monoclinic Nb₇NiSi₈ (Pm, #6) by r2SCAN -> mean distance between the niobium site and the 7 closest atoms 2.654 Å
rhombohedral ordered Ta₀.₅Nb₀.₅C (R3̄m, #166), biaxially strained by +2.4% in the (0001) plane by LDA -> electronic DOS in a window of about ±0.2 eV centered on the Fermi energy 0.364 states/eV per atom, Fermi-surface average of v_F 7.011 10⁵ m/s
orthorhombic Nb₂O₅ (Cmmm, #65) by PBE -> reciprocal of the direction-averaged inverse hole effective mass 2.098 m_0
YLuAl2O6 (P-3m1), at 20 GPa by PBE0 -> calculated direct gap E_g,dir 7.192 eV
tetragonal TiTaAl₆ (P4/mmm, #123) by PBEsol -> lowest Γ-point phonon frequency excluding acoustic modes (imaginary reported as negative) 139.9 cm^-1
BaCuSnO4 (I4mm), at 2.5 GPa by PET-OMAD-S (machine-learned potential) -> mean atomic volume 13.2 A^3/atom
trigonal Zn₆Se₅Te (P3m1, #156) by SevenNet-0 (machine-learned potential) -> G_VRH 19.77 GPa, isotropic Young's modulus in the Voigt–Reuss–Hill (VRH) scheme 52.87 GPa, elastic stiffness constant C11 81.44 GPa, elastic stiffness constant C12 44.67 GPa, elastic stiffness constant C13 34.71 GPa, elastic stiffness constant C33 95.84 GPa
tetragonal ordered W₀.₇₅Mo₀.₂₅O₃ (I4mm, #107), uniaxially strained by +0.8% along [001] by rev-vdW-DF2 (remark: doubtful) -> reciprocal of the direction-averaged inverse hole effective mass 1.595 m_0
hexagonal LiMg₄As₃ (P6̄m2, #187) by PET-OMAD-S (machine-learned potential) (remark: without LO-TO splitting) -> top zone-centre optical mode 494 cm^-1
trigonal InAl₂As₃ (P3m1, #156) by PET-OMAD-S (machine-learned potential) -> G_VRH 30.58 GPa, isotropic Young's modulus in the Voigt–Reuss–Hill (VRH) scheme 78.79 GPa, elastic stiffness constant C11 108.5 GPa, elastic stiffness constant C12 41.94 GPa, elastic stiffness constant C13 34.06 GPa, elastic stiffness constant C33 121.4 GPa
trigonal LaYSc₂O₆ (P3̄m1, #164) by HSE06 -> calculated band-gap energy 4.90 eV
TaWMoRu (F-43m) by PBE -> electronic DOS in a window of about ±0.2 eV centered on the Fermi energy 0.790 states/eV per atom, Fermi-surface average of v_F 3.850 10⁵ m/s